According to DFT-PBEsol, HfPdNiAl (F-43m) has a formation energy from the elements of -0.72 eV per atom.